r2SCAN molecular dynamics gives the recoil ejection of NH from the surface of initially bare β-Si3N4(10-10), then modified (added HF: 0.8 per nm²) (9.198 eV of recoil energy imparted along the outward normal to the entire NH moiety, attached via 2 N–Si bonds with its N lying 2.06 Å beneath the topmost atom, 1.32 nm² simulation cell, 0 K, single run) a rise of the NH (at 5.15 fs) of 0.53 Å, a rise of the NH (at 11.48 fs) of 1.04 Å, a rise of the NH (at 21.35 fs) of 1.54 Å, a rise of the NH (at 34.05 fs) of 2.00 Å, a rise of the NH (at 51.27 fs) of 2.51 Å and a rise of the NH (at 71.26 fs) of 3.02 Å.
r2SCAN+rVV10 gives a surface W atom (bonded to 10 W, and to 2 C and Co of the adsorbate; 0.1 Å below the adsorbate-free surface's top heavy atom; one of 2 alike) beside the adsorbed product of the step CCTBA → CO* + C11H10Co2O5* (CCTBA dissociates at its Co-C bond) on clean W(110) surface (areal coverage of 0.88 per square nanometer) (remark: the product may have lower forms) a shortest bond length W-W of 2.62 Å, a longest bond length W-W of 3.19 Å, a shortest bond length W-C (to the adsorbate) of 2.09 Å, a longest bond length W-C (to the adsorbate) of 2.31 Å and a bond length W-Co (to the adsorbate) of 2.42 Å.